Calculations on Ni3Cu2Pt [C2/m] with DFT-PBEsol yield a formation energy of -0.01 eV per atom.
When unstrained BAs (F-43m) is measured, the smallest direct gap is 4.12 eV (298 K, ellipsometry). Calculations on cubic BAs (ε_[001] = +2%, uniaxial) with DFT-PBEsol yield a computed smallest direct gap of 3.118 eV.